Computed values

1. Cu4AuGa (No. 59): DFT (r2SCAN) ΔEf -0.07 eV per atom
2. Sr6Al2Sn (No. 71): DFT (r2SCAN) ΔEf -0.28 eV per atom
3. TlTa(AsO4)2 (No. 164): DFT (r2SCAN) ΔEf -1.78 eV per atom
4. Mg2TiPd8 (C2/m): DFT (r2SCAN) ΔEf -0.53 eV per atom
5. Cs3RbNa2Bi2 (P3m1): r2SCAN+rVV10 ΔEf -0.52 eV per atom
6. Li6Ho(BO3)3 (No. 14): DFT (r2SCAN) ΔEf -2.68 eV per atom
7. TiNi4Zn5 (No. 123): DFT (r2SCAN) ΔEf -0.24 eV per atom
8. VRh2Pt8 (No. 12): DFT (r2SCAN) ΔEf -0.23 eV per atom